DFT results

formula & space group & system & functional & remark & result \\
\hline
uncovered (111) face of CoSi$_{2}$ with a terminal silicon–cobalt–silicon trilayer & - & surface Co atom (bonded to 7 Si, and to Si of the adsorbate; 0.5 Å below the adsorbate-free surface's top heavy atom) beside reacted SiH2(NHtBu)2 (split into C8H21N2Si (on Co and Si) and H (on Co and Si)), adsorbate coverage of 0.91 per nm² & r²SCAN on r²SCAN+rVV10 geometries & other products may be lower & Bader effective charge of cobalt in the ground state -1.20 e; final-state Bader charge of Co, including the core-hole charge -0.89 e \\
ZrN & Fm-3m & Co on N's site & r2SCAN meta-GGA & - & q$_{Bader}$(Co) -1.90 e; local magnetic moment on Co 0.0 μB; Ω$_{rel}$ 9.8 Å^3; minimum Co-Zr distance 2.36 Å \\
TiC & Fm$\bar{3}$m & vacancy-mediated migration of Co, replacing carbon, with a carbon-site vacancy as its partner & r2SCAN meta-GGA & - & Q$_{B}$(Co, TS) from Bader charge analysis -0.50 e; Co magnetic moment at the saddle point 0.57 μB; saddle-point relaxation volume 14.4 Å^3; minimum Co-C distance at the transition state 1.87 Å; minimum Co-Ti distance at the transition state 2.12 Å \\
TaN & P-6m2 & Co migration by the interstitial mechanism & r2SCAN meta-GGA & - & net atomic charge of Co from Bader analysis, lowest-energy state -0.44 e; Co magnetic moment in the lowest-energy configuration 0.37 μB; ΔV$_{rel}$ (ground state) 13.2 Å^3; d$_{min}$(Co-N) in the lowest-energy configuration 1.86 Å; d$_{min}$(Co-Ta) in the lowest-energy configuration 2.33 Å \\